Computed values

We ran DFT (PBEsol) on the (100) surface of MnAg3Se4 in I-42m (14.6 Å film) and found that its γ_surf is 0.16 J/m². When a (001)-oriented surface of BaNiSb in P2₁3 (13.6 Å film) is calculated with hybrid DFT (HSE06) (remark: doubtful: it includes the strain energy of another functional's geometry), the γ_surf is 0.58 J/m². When a (010)-oriented surface of MgSiPAs in Cc (12.4 Å film) is calculated with DFT (r2SCAN), the γ_surf is 0.82 J/m². We ran DFT (PBEsol) on the (100) surface of LaCoNiP2 in I-4m2 (5.7 Å film) and found that its γ_surf is 1.50 J/m². We ran r²SCAN+D3(BJ)-ATM on a (100)-oriented surface of alpha-vanadium pentoxide (3.5 Å film) and found that its γ_surf is 0.57 J/m². When a (010)-oriented surface of RhCoCuAl₃ in Amm2 (8.3 Å film) is calculated with PET-OMat-S (machine-learned potential), the γ_surf is 1.39 J/m². We ran DFT (PBEsol) on a (10-10)-oriented surface of Mg₆RhBi₂ in P-62m (14.0 Å film) and found that its γ_surf is 0.50 J/m². When the (100) surface of Zr2ZnN in Cmcm (4.9 Å film) is calculated with DFT (PBEsol), the γ_surf is 2.21 J/m². We ran hybrid DFT (HSE06) on a (11-20)-oriented surface of Au₃AgZn₄ in R-3m (4.4 Å film) (remark: doubtful: it includes the strain energy of another functional's geometry) and found that its γ_surf is 0.78 J/m². When the (100) surface of Pt2Pd3Zn2 in C2/m (8.7 Å film) is calculated with DFT (PBEsol), the γ_surf is 1.96 J/m². When a (010)-oriented surface of Zr₂ZnAl in Amm2 (5.0 Å film) is calculated with r²SCAN+rVV10+SOC (remark: doubtful: it includes the strain energy of another functional's geometry), the γ_surf is 1.97 J/m². We ran DFT (PBEsol) on a (010)-oriented surface of Sr₂PdGe₂ in C2/m (8.8 Å film) and found that its γ_surf is 0.88 J/m². When a (11-20)-oriented surface of CrMo₂CN₂ in P-6m2 (5.6 Å film) is calculated with BLYP (remark: doubtful: it includes the strain energy of another functional's geometry), the γ_surf is 2.07 J/m². When a (110)-oriented surface of WSnS₃Se in Imm2 (15.3 Å film) is calculated with hybrid DFT (HSE06) (remark: doubtful: it includes the strain energy of another functional's geometry), the γ_surf is 0.23 J/m². We ran DFT (r2SCAN) on a (11-20)-oriented surface of Y₃C in R-3m (7.1 Å film) and found that its γ_surf is 1.14 J/m². When a (10-10)-oriented surface of ThIrAl in P-62m (18.5 Å film) is calculated with r²SCAN+D3(BJ), the γ_surf is 1.91 J/m².